{"formula": "RuO2", "sg": "Pa-3", "case": "As substituting for Ru, 1 in 8", "xc": "BEEF-vdW", "remark": "doubtful: it includes the strain energy of another functional's geometry", "substitution energy E_sub [eV]": 1.2}
{"formula": "Co3Fe6Ni3Pt4", "sg": "Cmmm, No. 65", "case": "Cr_Fe (next to 2 Co, 4 Fe, 2 Ni and 4 Pt), 1 in every 12 substituted", "xc": "HSE06", "remark": "doubtful: it includes the strain energy of another functional's geometry", "substitution energy E_sub [eV]": 1.0}